First-principles data

We ran DFT (r2SCAN) on a Ga atom (bonded to 4 O; 3.93 Å from the defect) at an O vacancy (charge 0; the missing O was bonded to 1 In, 1 Ga and 2 Zn; nearest metals Ga at 1.5 Å, Zn at 1.7 Å, In at 2.3 Å, Zn at 2.6 Å and Zn at 3.3 Å) in glassy InGaZnO₄ (remark: not checked against measurements; a learned potential made the glass; with the core hole its sign may differ) and found that its initial-state Ga 1s binding-energy shift (relative to its element's mean in the defect-free film) is 0.28 eV and its initial-state Ga 1s binding-energy shift (relative to the same atom without the defect) is -0.05 eV.